Simulation summary

## a-SiO2 with a surface OH coverage of 4.1 per nm², HfCl4 adsorbed on a full inhibitor layer of bis(dimethylamino)dimethylsilane (bound by SiMe2(NMe2)2 + H* → SiC4H12N* + C2H7N; 2.1 per nm²), 1.45 nm² supercell
transition-state theory on r²SCAN+rVV10 results
remark: not checked against measurements; one patch of a glass that a learned potential made; the slab has a lower form; with estimated vibrations
Arrhenius activation energy of molecular desorption at 250 °C: 1.10 eV
log10(A_des / s⁻¹) for molecular desorption at 250 °C: 18.0
common logarithm of k_des in s⁻¹ for the molecularly adsorbed species leaving intact at 150 °C: 4.8
common logarithm of k_des in s⁻¹ for the molecularly adsorbed species leaving intact at 250 °C: 7.4
common logarithm of k_des in s⁻¹ for the molecularly adsorbed species leaving intact at 350 °C: 9.1